DFT results

When S in place of one Si atom in the top plane of the Ru/Si-terminated CsCl-type RuSi(110) surface (structural relaxation displaces sulfur from the site) is calculated with rev-vdW-DF2, the S height above the topmost atoms of the clean surface is 1.00 Å, the off-site displacement of S is 1.36 Å, the minimum S–Si interatomic distance is 2.30 Å, the minimum S–Ru interatomic distance is 2.43 Å, the Bader net atomic charge Q(S) is -0.68 e and the largest host-lattice atomic displacement u_max is 0.14 Å. When polar orthorhombic (Pca21) HfO2 with Gd on 12.5% of the cation sites and Nb on 12.5% of the cation sites (σ = 0, Hf24Gd4Nb4O64 SQS (one configuration), monodomain, direction 1 = longest axis, direction 3 = +P defined from the fluorite structure) is calculated with r2SCAN+rVV10 (remark: not checked against measurements), the piezoelectric tensor component d33 is -3.2 pm/V, the piezoelectric tensor component d31 is -4.6 pm/V, the piezoelectric tensor component d32 is -2.0 pm/V, the piezoelectric tensor component d15 is -3.6 pm/V, the piezoelectric tensor component d24 is 9.1 pm/V and the film piezoelectric modulus d33,f under substrate clamping, along c is -5.12 pm/V. When the Cu(111)/Ru(0001) interface (fcc/hcp) (layers listed bottom to top, 16:13 commensurate supercell, up to 1.9% strain, close-packed directions misaligned by 14° between successive crystals) is calculated with r2SCAN + Landauer transport (remark: this method missed its lab check; an idealized interface), the areal resistance is 1.10 fΩ m², the average reflection probability R for electrons incident from the lower Cu side is 51.7 %, the R̄ (incident from top Ru) is 67.5 % and the Landauer conductance per unit area is 0.5400 ×10¹⁵ S/m². We ran PBEsol + Boltzmann transport with a constant mean free path on LaCu4P3 (P4/nmm) (r2SCAN structure) (remark: the same calculation in r2SCAN missed its lab check; a component's sign depends on the scattering that is assumed) and found that its ordinary RH at 295 K (H ∥ a, low-field limit, negative if electron-like) is 14.3 ×10⁻¹⁰ m³/C, its weak-field ordinary Hall constant at 295 K for a c-axis field (positive if hole-like) is 2.02 ×10⁻¹⁰ m³/C and its ordinary Hall effect (OHE) coefficient averaged over orientations at 295 K (weak field, negative for electrons) is 10.2 ×10⁻¹⁰ m³/C. We ran r2SCAN+rVV10 on polar o-ZrO2 with 6.25% of the cations replaced by Lu and 1.56% of the O sites left vacant as compensation ((001) film, 0% biaxial strain, one Zr30Lu2O63 SQS) and found that its unit-cell volume per cation site is 34.14 Å3, its mean polar displacement of the anions from their fluorite sites is 0.271 Å and its average in-plane stress (positive = tensile, negative = compressive) is 0.0 GPa. We ran r2SCAN on r2SCAN+rVV10 geometries on Al_Zn at the 180° domain wall parallel to (10-10) in hexagonal wurtzite ZnO (zigzag inversion domain boundary (IDB*), charge state q = +1, one defect per 201 Å² of wall, planar wall motion) (remark: not checked against measurements; uncorrected for its images' field, which can attract the wall) and found that its migration barrier for the domain-wall step through the defect, easier direction is 2.685 eV, its activation energy for the domain wall to step through the defect (harder direction) is 2.842 eV, its ΔE_barrier for the DW to pass the defect, overall, easier direction is 3.011 eV and its overall energy barrier for the domain wall to pass the defect, harder direction is 3.013 eV. We ran r2SCAN+rVV10 on the etch step *ZnBr + HBr(g) → *ZnBr-Br + H (on 1 O) (HBr splitting its H-Br bond; once the site has reacted with 1 HBr) on amorphous InGaZnO4 (bare surface) (at a site with one Zn that starts bonded to O at 1.95, O at 2.03, O at 2.04 and Br at 2.41 Å, 1.16 nm² cell) (remark: one patch of a glass that a learned potential made; charges from the smooth valence density) and found that its Bader charge QB (reacting Zn, TS) is 1.23 e, its Bader charge QB (reacting O, TS) is -1.24 e, its Bader charge QB (reacting Br, TS) is -0.45 e and its Bader charge QB (reacting H, TS) is 0.37 e. When Ni(CH2CHCH2)Cp adsorbed on Ni-terminated δ-Ni2Si(100) (axes b < a < c) is calculated with r2SCAN+rVV10//rev-vdW-DF2 (remark: the same calculation in rev-vdW-DF2 missed its lab check on binding energies), the harmonic Gibbs free energy of adsorption at 10 Pa and 200 °C is -2.14 eV, the harmonic Gibbs free energy of adsorption at 10 Pa and 300 °C is -1.84 eV and the harmonic Gibbs free energy of adsorption at 10 Pa and 400 °C is -1.54 eV. When one Kr atom in hybrid organosilica glass (SiCOH) with CH2 substituted for one in four bridging oxygens (simulation cell Si32C16O48H32) is calculated with r2SCAN+rVV10 (remark: not checked against measurements; the glass is a bond-switching model), the median over 5 cells of the minimum solution energy (relative to the free gas, negative if bound) is -0.29 eV and the ZPE-corrected solution energy at the most stable site (relative to the free gas, negative if bound, median of 5 cells) is -0.29 eV. We ran PBEsol on C (carbon) (Fd-3m) (fully relaxed (110)[1-10] shear deformation) and found that its true shear stress at a shear strain of 1.4% is 6.51 GPa, its true shear stress at a shear strain of 3.5% is 16.3 GPa, its true shear stress at a shear strain of 7% is 32.3 GPa, its true shear stress at a shear strain of 10.5% is 48.1 GPa, its true shear stress at a shear strain of 14% is 63.3 GPa and its true shear stress at a shear strain of 17.5% is 77.9 GPa. When the gas-phase ion-pair formation e⁻ + BMeI → BI⁻ + CH3⁺ + e⁻ is calculated with CCSD(T)//ωB97X-D3(BJ) (remark: not checked against measurements), the thermochemical threshold Eth(0 K) is 12.09 eV. When O trapped at a vacancy of Pd in Pd2Si (palladium silicide) (P-62m) (most favorable of the nonequivalent Pd sites, O in 2-fold Si coordination, counting the cost of creating the vacancy, chemical potentials of O from gaseous O2 and of Pd from its elemental phase) is calculated with RPBE on rescaled r2SCAN geometries (remark: not checked against measurements; the whole cell distorts, so it may depend much on the cell's size), the dissolution energy neglecting zero-point vibrations is 0.24 eV and the E_sol incl. r2SCAN ZPE is 0.27 eV. We ran r2SCAN with spin–orbit coupling on alpha-NbPt3 (relaxed using the r2SCAN functional, a the shortest axis and b the longest) and found that its ρ₀λ product along a (constant mean free path approximation) is 14.7 ×10⁻¹⁶ Ω m², its b-axis ρ₀λ figure of merit in the constant-mean-free-path approximation is 13.1 ×10⁻¹⁶ Ω m², its resistivity–mean free path product for transport along c, constant-λ approximation is 29.7 ×10⁻¹⁶ Ω m² and its resistivity-mean free path product ρλ in the constant-λ approximation (from the orientationally averaged conductivity) is 16.9 ×10⁻¹⁶ Ω m². When C15 Al2La is calculated with RPBE + Boltzmann transport (remark: the same calculation in r2SCAN missed its lab check; the mean free path is too short for Boltzmann transport to be reliable), the electron-phonon resistivity ρe-ph at T = 295 K is 56.5 μΩ cm, the electron-phonon resistivity ρe-ph at T = 373 K is 71.4 μΩ cm and the electron-phonon resistivity ρe-ph at T = 673 K is 121 μΩ cm. We ran r2SCAN on a vacancy on the aluminum sublattice in Os2Al3 (I4/mmm) (Wyckoff site of multiplicity 2 (4/mmm)) and found that its relaxation volume in a 125-site supercell is -3.8 Å3. We ran BEEF-vdW on rev-vdW-DF2 geometries on an ordered monolayer of the carboxylic acid C5H10O2 (R-COOH → RCOO* + H*, R = butyl, H* on a surface anion) on clean anatase TiO2(101) surface (Γ = 3.45 molecules nm⁻², 2/cell) (remark: this kind of calculation missed its lab check; such changes were mostly too negative) and found that its coating-induced vacuum level shift without band bending is -1.17 eV.